initial complex formed between In(OH)Cl2 and H2O in the gas phase before protolytic cleavage to In(OH)2Cl and HCl, singlet spin state / r²SCAN-D4//ωB97X-D3(BJ) (remark: not checked against measurements) / enthalpy at 298 K relative to the separated reactants -78.7 kJ/mol
clean InAs(110), etch step (*AsF)(*F)2InF → the surface without it + InF3(g) (InF3 leaving; once the site has reacted with 3 F2), surface area of 1.57 nm² per cell / HSE06-D3(BJ)//r²SCAN+rVV10 (remark: not checked against measurements) / reaction energy (to the separated products) 2.09 eV / desorption energy of the gaseous product 2.09 eV
cubic BN, S–S defect pair (S_N–S_N), net charge 0 e / r²SCAN (remark: such values missed their lab check) / initial-state N 1s binding-energy shift from the perfect crystal (mean over 2 atoms 3.4 Å from the defect's centre, the highest in value of 3 sorts there) 0.45 eV / initial-state N 1s binding-energy shift from the perfect crystal (one atom 4.7 Å from the defect's centre) -1.71 eV
an O vacancy near the interface of amorphous La2O3 on amorphous SiO2, 1.2 Å into the amorphous SiO2 from interface 1, total charge 0, reaction: Si-Si + H2O → Si-OH + H-Si / r²SCAN+rVV10 + transition-state theory with a kT/h prefactor (remark: one path at one site in one model; a route with other bond changes is lower; not checked against measurements) / log10 of the zero-point-corrected reverse rate per second (at 125 °C) -25.5 / log10 of the zero-point-corrected reverse rate per second (at 400 °C) -9.6